First-principles data

r²SCAN+rVV10 predicts that a rhombohedral Co₃Cu(11-20) slab (R-3m, #166) (d_slab = 4.9 Å) has a work function of 4.56 eV.
r2SCAN meta-GGA gives a tetragonal Ti₄VGa₅(110) slab (P4/mmm, #123) (d_slab = 5.8 Å) (remark: doubtful) a work function of 4.09 eV.
r²SCAN+rVV10 predicts that a two-dimensional (2D) nanosheet of rhombohedral SnAsTe₃ (R3m, #160) (layer count 2) has a work function of 4.98 eV.
r2SCAN meta-GGA gives a monoclinic La₆CuSe₅(010) slab (C2/m, #12) (d_slab = 12.7 Å) a work function of 2.56 eV.